First-principles data

formula & symmetry & system & method & remark & result \\
\hline
beta-CrPO$_{4}$ & - & spin-restricted & GGA-PBEsol & - & total energy with respect to the ferromagnetically initialized calculation 1344 meV per Cr atom \\
BaVO3 & Pm-3m & -1.5% uniaxial strain along [111] & DFT-LDA & doubtful & magnetic moment 0.00 μB/atom \\